## amorphous oxide of Ga and Zn in the atomic ratio 1:1, H atom (of a hydroxyl; nearest O at 0.979 and 1.90 Å; its O has Zn at 1.96 Å (which has 4 O), Zn at 2.04 Å (4 O), Zn at 2.12 Å (4 O)) at interstitial H (charge +1; as a hydroxyl; nearest metals Zn at 2.4 Å, Zn at 2.4 Å, Zn at 2.6 Å, Ga at 2.7 Å and Zn at 2.7 Å)
DFT-r2SCAN results
remark: such values missed their lab check, which had only other elements; a learned potential made the glass; includes a lasting rearrangement of the glass
nuclear quadrupole coupling constant C_Q of ²H: 0.251 MHz
electric field gradient asymmetry parameter: 0.06

## amorphous oxide of In and Zn in the atomic ratio 1:3, H atom (of a hydroxyl; nearest O at 1.015 and 1.53 Å; its O has Zn at 2.04 Å (which has 4 O), Zn at 2.14 Å (5 O), In at 2.21 Å (6 O)) at interstitial H (charge -1; as a hydroxyl; nearest metals Zn at 2.3 Å, Zn at 2.5 Å, Zn at 2.7 Å, In at 2.7 Å and In at 2.7 Å)
HSE06 on r²SCAN geometries results
remark: such values missed their lab check, which had only other elements; a learned potential made the glass; it may ionize in a larger cell; metals trap two of the electrons, and in HSE06 such forms are almost never as stable as charge +1
nuclear quadrupole coupling constant C_Q of ²H: 0.160 MHz
electric field gradient asymmetry parameter: 0.04

## amorphous oxide of In and Ga in the atomic ratio 1:5, H atom (of a hydroxyl; nearest O at 0.981 and 1.86 Å; its O has Ga at 2.00 Å (which has 5 O), In at 2.23 Å (6 O), Ga at 2.26 Å (6 O)) at interstitial H (charge +1; as a hydroxyl; nearest metals Ga at 2.4 Å, Ga at 2.6 Å, Ga at 2.7 Å, In at 2.8 Å and In at 2.9 Å)
LAK on r²SCAN geometries results
remark: such values missed their lab check, which had only other elements; a learned potential made the glass
nuclear quadrupole coupling constant C_Q of ²H: 0.240 MHz
electric field gradient asymmetry parameter: 0.04

## amorphous mixed oxide of indium, gallium and zinc in the atomic proportions 2:1:2, H atom (of a hydroxyl; nearest O at 0.981 and 2.99 Å; its O has In at 2.16 Å (which has 5 O), In at 2.22 Å (5 O), Zn at 2.33 Å (5 O); H at 1.68 Å) at two interstitial H from a split H2 (charge 0; as one H on metal and a hydroxyl; the metals nearest to either H are Zn at 1.6 Å, In at 2.7 Å, In at 2.8 Å, Zn at 2.8 Å and In at 3.1 Å)
HSE06 on r²SCAN geometries results
remark: such values missed their lab check, which had only other elements; a learned potential made the glass
nuclear quadrupole coupling constant C_Q of ²H: 0.257 MHz
electric field gradient asymmetry parameter: 0.04

## low-density a-InGaZnO4 (ρ = 5.53 g/cm³), H atom (neighbours In at 1.73 Å (which has 4 O); nearest O at 2.27 and 2.79 Å) at an O vacancy with one H 4.3 Å away (charge +1; as H on metal; the missing O was bonded to 3 Ga and 1 Zn; the metals nearest to the vacant site are Ga at 2.1 Å, Zn at 2.2 Å, Ga at 2.4 Å, Ga at 2.5 Å and Ga at 3.1 Å)
LAK on r²SCAN geometries results
remark: such values missed their lab check, which had only other elements; a learned potential made the glass; the structure isn't a minimum in HSE06
nuclear quadrupole coupling constant C_Q of ²H: 0.056 MHz
electric field gradient asymmetry parameter: 0.05

## In2O3 (amorphous), H atom (of a hydroxyl; nearest O at 0.967 and 2.26 Å; its O has In at 2.28 Å (which has 7 O), In at 2.35 Å (6 O), In at 2.58 Å (4 O)) at interstitial H (charge -1; as a hydroxyl; nearest metals In at 2.6 Å, In at 2.7 Å, In at 2.7 Å, In at 2.9 Å and In at 2.9 Å)
LAK on r²SCAN geometries results
remark: such values missed their lab check, which had only other elements; a learned potential made the glass; metals trap two of the electrons, and in HSE06 such forms are almost never as stable as charge +1; includes a lasting rearrangement of the glass
nuclear quadrupole coupling constant C_Q of ²H: 0.301 MHz
electric field gradient asymmetry parameter: 0.03